Calculated properties

We ran revTPSS on CaCu5-type LaNi5 (P6/mmm) and found that its density of states within about 0.2 eV of the Fermi level is 0.886 states/eV per atom, its spin polarisation near the Fermi level is -39.66 % and its largest spin moment on one atom is 0.380 μB.
We ran r2SCAN+rVV10 on Hg₃B₂Ge₃C₂ (P-6m2, hexagonal) (remark: doubtful) and found that its density of states within about 0.2 eV of the Fermi level is 0.293 states/eV per atom.
We ran optB88-vdW on MoWN₂ (P-3m1, trigonal) (uniaxially strained by +1% along [0001], zero transverse strain) and found that its density of states within about 0.2 eV of the Fermi level is 0.479 states/eV per atom, its mean Fermi velocity is 6.882 10⁵ m/s, its energy relative to the unstrained cell is 2.320 meV/atom and its uniaxial stress, positive in tension is 7.320 GPa.
When HfTa2ZrSi4 (Pmm2) (+3% biaxial strain in the (001) plane, other dimensions held) is calculated with SCAN, the density of states within about 0.2 eV of the Fermi level is 0.400 states/eV per atom.
When TiZr₂HfN₄ (P2/m, monoclinic) (+2.4% equibiaxial strain in (001)) is calculated with GGA-PBEsol, the density of states within about 0.2 eV of the Fermi level is 0.375 states/eV per atom, the energy relative to the unstrained cell is 17.25 meV/atom and the mean in-plane stress, positive in tension is 10.47 GPa.
When AlB2-type TaB2 (P6/mmm) is calculated with GGA-PBE, the density of states within about 0.2 eV of the Fermi level is 0.338 states/eV per atom, the mean Fermi velocity is 8.602 10⁵ m/s, the Drude plasma energy (mean over directions) is 9.041 eV, the Drude plasma energy (in the basal plane) is 8.907 eV, the Drude plasma energy (along c) is 9.304 eV and the resistivity times mean free path, ρλ (mean over directions) is 5.804 10⁻¹⁶ Ω m².
When SnAu₂Ag (F-43m, cubic) (keeping the AgPd₂Sn lattice) is calculated with RPBE, the density of states within about 0.2 eV of the Fermi level is 0.248 states/eV per atom and the mean Fermi velocity is 10.05 10⁵ m/s.
When hcp Li (P63/mmc) (+3.6% biaxial strain in the (11-20) plane) is calculated with AM05, the density of states within about 0.2 eV of the Fermi level is 0.495 states/eV per atom and the mean Fermi velocity is 7.947 10⁵ m/s.
We ran r²SCAN on MoZr₂HfC₂N₂ (Cm, monoclinic) (+1.5% equibiaxial strain in (001)) and found that its density of states within about 0.2 eV of the Fermi level is 0.453 states/eV per atom, its energy relative to the unstrained cell is 6.870 meV/atom and its mean in-plane stress, positive in tension is 5.760 GPa.
We ran GGA-PBE on W₃Mo (Fm-3m, cubic) (-1% equibiaxial strain in (001)) (remark: doubtful: the k-mesh, or the interpolation on it, may be too coarse) and found that its density of states within about 0.2 eV of the Fermi level is 0.505 states/eV per atom and its mean Fermi velocity is 5.397 10⁵ m/s.
We ran GGA-PBE on InCuAg₂ (P3m1, trigonal) (under +2.25% shear between [11-20] and [0001]) and found that its density of states within about 0.2 eV of the Fermi level is 0.292 states/eV per atom and its mean Fermi velocity is 10.28 10⁵ m/s.
When Mo₂VGeSi₅ (I4mm, tetragonal) is calculated with PW91, the density of states within about 0.2 eV of the Fermi level is 0.282 states/eV per atom.
When AlIn₃Sb₃As (Pmmm, orthorhombic) (uniaxially strained by +1.6% along [100], zero transverse strain) is calculated with GGA-PBE, the density of states within about 0.2 eV of the Fermi level is 0.550 states/eV per atom, the energy relative to the unstrained cell is 1.467 meV/atom and the uniaxial stress, positive in tension is 1.236 GPa.
When PbGeCSi (R3m, rhombohedral) (pressurized to 16 GPa) is calculated with GGA-PBEsol, the density of states within about 0.2 eV of the Fermi level is 0.310 states/eV per atom and the mean Fermi velocity is 10.63 10⁵ m/s.
We ran r²SCAN on CuPt-ordered Ga₂AsSb (R3m, rhombohedral) (-2.25% biaxial strain parallel to (0001), zero out-of-plane strain) and found that its density of states within about 0.2 eV of the Fermi level is 0.008 states/eV per atom, its energy relative to the unstrained cell is 13.60 meV/atom and its mean in-plane stress, positive in tension is -3.825 GPa.
We ran GGA-PBEsol on Cd3SbAs (Cmme) (at 4.5 GPa) and found that its density of states within about 0.2 eV of the Fermi level is 0.283 states/eV per atom.